1. scandium telluride Sc₂Te₃ (R-3m, rhombohedral): r2SCAN+rVV10 bulk modulus 30 GPa